Calculated properties

## trigonal HfZrTiN$_3$ in P$\bar{3}$m1
DFT-HSE06 results
computed electronic band gap: 0.00 eV

## SrCaY2Au4Zn4 in C2/m, +1.2% equibiaxial strain in (001)
MACE-MPA-0 (machine-learned potential) results
V/N: 23.2 A^3/atom

## cubic ZrCuPdAl in F$\bar{4}$3m
PET-MAD-S 1.6 (machine-learned potential) results
remark: without LO-TO splitting
highest phonon wavenumber at q = 0 (without LO–TO splitting): 263 cm^-1

## tetragonal KAlS$_2$ in I$\bar{4}$2d
DFT (LDA) results
E$_{form}$: -1.38 eV/atom

## Föppl-structure LiO, -1% biaxial strain in the (11-20) plane
DFT-r2SCAN results
low-frequency dielectric constant: 8.3

## orthorhombic SbNO in I2$_1$2$_1$2$_1$
HSEsol results
V/N: 20.0 A^3/atom

## orthorhombic ScGeSe$_3$ in Cmc2$_1$, +1% biaxial strain in the (010) plane, other dimensions held
r²SCAN+rVV10 results
average nearest-neighbor distance: 2.572 Å
min. Se–1NN distance: 2.484 Å
d$_{max}$ from Se to its first coordination shell: 3.055 Å

## orthorhombic ScAlN$_2$ in Pmc2$_1$
DFT (LDA) results
computed electronic band gap: 1.30 eV

## trigonal NaLiCdO$_2$ in P3m1, -1.5% biaxial strain in the (11-20) plane
DFT-r2SCAN results
E$_{strain}$: 2.288 meV/atom
average in-plane stress (σ$_{xx}$ + σ$_{yy}$)/2 (tensile > 0): -2.012 GPa

## NaLi3Cl2I2 in C2
r²SCAN+D3(BJ) results
computed electronic band gap: 4.73 eV

## CaPbC4N4S4 in C2
DFT-r2SCAN results
computed electronic band gap: 3.16 eV

## trigonal CsAu$_3$S$_2$ in P$\bar{3}$m1
SevenNet-0 (machine-learned potential) results
E$_{form}$: -0.51 eV/atom